First-principles data

Co2RhMo in P3m1, (11-20) face, film thickness 8.0 Å
functional: r²SCAN+rVV10
magnetic moment: 1.01 μB per atom